Pd2AgCuIn(11-20) surface [R3m, #160] (8.7 Å film) was studied in r²SCAN (remark: doubtful: the cells may differ in a second way, such as a distortion that only some of them made, so their differences needn't come from the stated change), where its mean nearest-neighbour (NN) spacing equals 2.584 Å and its separation of the film's two opposite outermost atomic planes equals 9.098 Å.
Within MACE-MPA-0 (machine-learned potential), Ca3InO [P63/mmc] is found to have an enthalpy of formation of -1.46 eV atom⁻¹.
Nb6Ni7 [R-3m, #166] was studied in HISS, where its theoretical E_gap equals 0.00 eV.
A neutral yttrium-on-scandium antisite defect (YSc) (site 5 of 6) in YSc6GaN8 [Pmm2, #25] (32-atom cell) was studied in r²SCAN (remark: doubtful: the cells may differ in a second way, such as a distortion that only some of them made, so their differences needn't come from the stated change), where its greatest distance moved by any host atom equals 0.371 Å.
A neutral selenium-on-lead antisite defect (SePb) (next to 4 Se and 2 Te) in ordered PbSe0.75Te0.25 [Cmmm, #65] (32-atom cell, from the pure elements) was studied in optB88-vdW, where its formation energy E_f equals 2.10 eV.
Within r2SCAN+rVV10, a two-dimensional (2D) nanosheet of InPbClI2 [Cmcm, #63] (1 layer) is found to have an IP of 5.76 eV.
Within GGA-PBEsol, Al2Ga2N2PSb [Amm2, #38] is found to have a theoretical E_gap of 0.00 eV.
Within PET-OMAD-S+D3(BJ) (machine-learned potential), Rh2P2SeS [P2_1, #4] is found to have a v_t (polycrystal) of 3.828 km/s and a Debye temperature from elastic constants of 513.4 K.